GeP, sheet, +0.75% biaxial strain in its plane / PET-OMAD-S (machine-learned potential) (remark: without LO-TO splitting) / highest zone-center phonon frequency 382 cm-1
nickel(II) orthosilicate spinel, ferromagnetic (001) sheets with alternating magnetization / rSCAN (remark: doubtful: it includes the strain energy of another functional's geometry) / energy relative to the ferromagnetic start 13.89 meV per Ni atom
Ba2GaTaO6 in P4/mmm / TPSS / formation energy -2.78 eV/atom
hexagonal W3NbS8 in P-6m2 / GFN1-xTB (tight binding) / bulk modulus 60 GPa